We ran LAK on r2SCAN geometries on an In atom (bonded to 5 O; 3.40 Å from the defect) at an O vacancy (charge 0; the missing O was bonded to 1 In, 1 Ga and 1 Zn; nearest metals Ga at 1.7 Å, Zn at 1.8 Å, In at 2.4 Å, Zn at 3.2 Å and In at 3.4 Å) in amorphous-phase InGaZnO4 (remark: such values missed their lab check, which had only other elements; a learned potential made the glass) and found that its quadrupole coupling C_Q of ¹¹⁵In is 255 MHz.